{"compound": "hexagonal CdS(10-10)/orthorhombic CsO(013) heterointerface, fit 2", "method": "r²SCAN+rVV10 with HSE06 band edges", "barrier height for holes going from CdS to CsO [eV]": -1.70, "barrier height for electrons going from CsO to CdS [eV]": -2.73}
{"compound": "cubic VFeSb(110)/tetragonal ZrO2(100) heterointerface, fit 2", "method": "r²SCAN+rVV10 with HSE06 band edges", "barrier height for holes going from VFeSb to ZrO2 [eV]": 3.32, "barrier height for electrons going from ZrO2 to VFeSb [eV]": -0.927}
{"compound": "cubic Rb2S(111)/cubic Ge(100) heterointerface, fit 2", "method": "r²SCAN+rVV10 with HSE06 band edges", "barrier height for holes going from Rb2S to Ge [eV]": -2.17, "barrier height for electrons going from Ge to Rb2S [eV]": 0.116}
{"compound": "Fm-3m CaF2(110) on I4/mmm Sr2TiO4(001), fit 2", "method": "r²SCAN+rVV10 with HSE06 band edges", "barrier height for holes going from CaF2 to Sr2TiO4 [eV]": -3.33, "barrier height for electrons going from Sr2TiO4 to CaF2 [eV]": 2.62}
{"compound": "orthorhombic La2TiO5(100)/tetragonal CuInS2(110) heterointerface, fit 2", "method": "r²SCAN+rVV10 with HSE06 band edges", "barrier height for holes going from La2TiO5 to CuInS2 [eV]": -2.18, "barrier height for electrons going from CuInS2 to La2TiO5 [eV]": 1.73}
{"compound": "monoclinic LiTa3O8(110)/cubic LiI(110) heterointerface", "method": "r²SCAN+rVV10 with HSE06 band edges", "barrier height for holes going from LiTa3O8 to LiI [eV]": -2.27, "barrier height for electrons going from LiI to LiTa3O8 [eV]": -2.33}
{"compound": "Pnma LaBO3(101) on C2/c BiVO4(010)", "method": "r²SCAN+rVV10 with HSE06 band edges", "barrier height for holes going from LaBO3 to BiVO4 [eV]": -0.128, "barrier height for electrons going from BiVO4 to LaBO3 [eV]": 3.47}
{"compound": "orthorhombic Cu2ZnSiS4(010)/cubic HfO2(111) heterointerface", "method": "r²SCAN+rVV10 with HSE06 band edges", "barrier height for holes going from Cu2ZnSiS4 to HfO2 [eV]": 2.30, "barrier height for electrons going from HfO2 to Cu2ZnSiS4 [eV]": -0.436}